AgMg₂F₆ (silver magnesium fluoride) (space group P4₂/mnm), transition: Néel | r²SCAN linear response | magnon velocity vm calculated by the linear-response method 18.9 km s⁻¹